According to OFR2, tetragonal AgGa2Ge in No. 123 (remark: doubtful: it relaxed to a cell whose proportions differ from the given one's by over 8%) has a DOS near EF (about ±0.2 eV) of 0.341 states/eV per atom and a ⟨vF⟩ of 11.57 10⁵ m/s. According to HSE06, cubic AuLi3 in No. 221 has a DOS near EF (about ±0.2 eV) of 0.283 states/eV per atom.